MnTiSr₂O₆ in Fm3̄m, biaxial ε_∥ = -2.4%, (001) plane | DFT-LDA | computed energy band gap 0.3 eV
TiCoBi in F-43m | mBJ | computed smallest direct gap 1.593 eV
MoHfS₃Te in P3m1 | DFT-LDA | ΔH_f -1.0 eV/atom
Cd₃SnSe₂Te₂ in Pm | r²SCAN+rVV10 | lowest optical-branch frequency at the BZ center (negative for an imaginary mode) 16.50 1/cm
ordered Ge₂.₅Si₀.₅N₄ in I4̄, ε_biax = +2.4% in the (001) plane, all other strains zero | DFT (PBEsol) | average electron effective mass 0.22 m_0
MoNbLiO₆ in R3 | DFT (PBE) | ρ_calc 4.395 g/cc | mean NN distance 1.859 Å | cell parameter a 5.270 Å | lattice constant c 13.75 Å | mean distance between the molybdenum site and the 6 closest atoms 1.947 Å
luzonite-type In₀.₂₅Ga₀.₇₅P in P4̄3m | PET-OMAD-S (machine-learned potential) | ΔH_f -0.3 eV/atom
ScBa2Cu3O7 in Pmmm, at 8 GPa | DFT (PBE) | DOS near E_F (about ±0.4 eV) 0.274 states/eV per atom